Computed values

compound	symmetry	method	remark	highest zone-center phonon frequency [cm-1]
In3HfRh8	P3m1	PBEsol	without LO-TO splitting	323
IrTeBr	Pmmn	rVV10	without LO-TO splitting	191
La3Al4Ge2	C2/m	PBEsol	without LO-TO splitting	422
TaWCo6	I4mm	SevenNet-0 (machine-learned potential)	without LO-TO splitting	230